Computed values

At the r2SCAN level, GaSi2Ti5 in I4/mcm, No. 140 shows an energy of formation of -0.7 eV/atom.

At the r2SCAN level, Pd6RhZn5 in Cmmm, No. 65 shows an energy of formation of -0.5 eV/atom.

At the r2SCAN level, Y3MgN in R-3c shows an energy of formation of -0.8 eV/atom.

According to r²SCAN+U, CoO8Ta2Zn2 in C2/c, No. 15 has an energy of formation of -2.5 eV/atom.

According to r2SCAN, CuPd9Zr2 in P4/mmm, No. 123 has an energy of formation of -0.6 eV/atom.

At the r2SCAN level, MgY2Zn in P4/mmm, No. 123 shows an energy of formation of -0.2 eV/atom.

According to r2SCAN, Ba3Ce2N6U in C2/m, No. 12 has an energy of formation of -1.3 eV/atom.

At the r2SCAN level, Ga3Ni2Sr2 in C2/m, No. 12 shows an energy of formation of -0.4 eV/atom.